DFT results

Within ωB97X-D3(BJ), the protonolysis reaction MoCl2F2(g) + HF(g) → MoClF3(g) + HCl(g) is found to have a Mo-F distance (new bond in the first product) of 1.84 Å, a Mo-F Mayer bond order (new bond in the first product) of 0.89, a Hirshfeld charge on the Mo in the first product of 0.91 e, a H-Cl distance (new bond in the second product) of 1.28 Å and a H-Cl Mayer bond order (new bond in the second product) of 0.99.
the reactant complex of the gas-phase ligand exchange MoHF5 + AlH3 → MoH2F4 + AlH2F (singlet) was studied in ωB97X-D3(BJ), where its Mo-F distance (bond that the reaction breaks) equals 1.91 Å, its Mo-F Mayer bond order (bond that the reaction breaks) equals 0.62, its Al-H distance (bond that the reaction breaks) equals 1.59 Å, its Al-H Mayer bond order (bond that the reaction breaks) equals 0.95, its Mo-H distance (bond that the reaction forms) equals 3.81 Å and its Mo-H Mayer bond order (bond that the reaction forms) equals 0.00.